Simulation summary

crystal & case & method & remark & decadic logarithm of the Eyring–Polanyi rate per bond in s⁻¹ at 80 °C with the pre-formed etchant complex at 1 mol dm⁻³ \\
\hline
aqueous cleavage of the Si-H bond of Si-H at a corner of a ten-atom cage cut from silicon and capped with H, as on a (111) face (a cluster model of silicon) by OH⁻ with N(CH3)4⁺ & 3 further explicit waters, etchant at 1 mol/L, its parts already together, associative path & r2SCAN-D4/SMD//B3LYP-D4 & this method missed its lab check; the change with temperature is unreliable & 0.9 \\